Computed values

We ran r2SCAN on RbGeSbO5 (Pna21) and found that its c-axis hole effective mass is 3.3 m₀, its b-axis hole effective mass is 27 m₀ and its hole effective mass along a is 44 m₀.
We ran r2SCAN on hexagonal Sr$_3$V$_2$O$_3$S$_4$ (No. 173) and found that its c-axis hole effective mass is 0.68 m₀.
When trigonal Ra$_3$CoNb$_2$O$_9$ (No. 164) is calculated with r2SCAN+U, the valence-band hole effective mass within the ab plane is 9.2 m₀ and the c-axis hole effective mass is 16 m₀.
We ran r2SCAN+rVV10 on orthorhombic BiInS$_3$ (No. 40) and found that its hole effective mass along a is 0.73 m₀, its b-axis hole effective mass is 1.4 m₀ and its c-axis hole effective mass is 2.4 m₀.
When Rb₂KVI₆ (R-3) is calculated with r2SCAN+U+rVV10, the valence-band hole effective mass within the ab plane is 5.6 m₀ and the c-axis hole effective mass is 1.3 m₀.
We ran r2SCAN on monoclinic NaLiRhF$_5$ (No. 15) and found that its c-axis hole effective mass is 1.8 m₀.
When triclinic C$_8$H$_{11}$BO$_4$ (No. 2) is calculated with r2SCAN+rVV10, the m$_h$ at 20° to the (100) plane normal is 2.6 m₀, the m*$_h$ (20° off [1$\bar{1}$$\bar{1}$]) is 7.6 m₀ and the m*$_h$ (21° off [01$\bar{1}$]) is 15 m₀.
When rhombohedral Li$_2$SnBr$_6$ (No. 148) is calculated with r2SCAN+rVV10, the valence-band hole effective mass within the ab plane is 4.4 m₀ and the c-axis hole effective mass is 1.1 m₀.